- Y2SSe2 (P-6m2), +2% biaxial strain in the (0001) plane: PBEsol energy relative to the unstrained cell 11.28 meV/atom, mean in-plane stress, positive in tension 3.057 GPa
- cubic BaTiO3 (Pm-3m, no. 221), -1.2% equibiaxial strain in (001): PBE energy relative to the unstrained cell 3.853 meV/atom, mean in-plane stress, positive in tension -3.961 GPa
- Li3VO4 (Pmn21, no. 31), -0.75% equibiaxial strain in (001): PET-OMat-S+D3(BJ) (machine-learned potential) energy relative to the unstrained cell 0.524 meV/atom, mean in-plane stress, positive in tension -1.087 GPa
- Mn9InGa2 (P-62m, no. 189), +1% equibiaxial strain in (0001): PET-OMat-S (machine-learned potential) energy relative to the unstrained cell 1.151 meV/atom, mean in-plane stress, positive in tension 1.155 GPa
- ordered Si2.5Ge0.5N4 (Cc, no. 9), +2% biaxial strain parallel to (001), zero out-of-plane strain: GFN1-xTB (tight binding) energy relative to the unstrained cell 11.35 meV/atom, mean in-plane stress, positive in tension 7.595 GPa
- BiCoO3 (R3c, no. 161), +1% equibiaxial strain in (0001): MACE-MPA-0 (machine-learned potential) energy relative to the unstrained cell 1.548 meV/atom, mean in-plane stress, positive in tension 1.982 GPa
- K2NaCl3 (P-3m1), +1.5% biaxial strain in the (0001) plane, other dimensions held: PBE energy relative to the unstrained cell 0.476 meV/atom, mean in-plane stress, positive in tension 0.586 GPa
- rock salt AgCl, -3% equibiaxial strain in (110): PBEsol energy relative to the unstrained cell 4.498 meV/atom, mean in-plane stress, positive in tension -1.157 GPa